Calculated properties

Formula, Space group, Method, Result
Na2Cu(C5O5)2·6H2O, P-1, HSE06, sizes of the largest moments within atomic spheres (Cu) 0.78 μB
PtNa₃O₄, P2/c, HSE06, sizes of the largest moments within atomic spheres (Pt) 0.34 μB; sizes of the largest moments within atomic spheres (O) 0.20 μB